Calculated properties

compound	theory	remark	barrier to pass through the sheet from where it lands [eV]
Ru adatom on suspended single-layer 1H-MoS2 with a single Nb_Mo substitution	rev-vdW-DF2 on r²SCAN+rVV10 geometries	not checked against measurements; assumes that the spin changes freely	2.99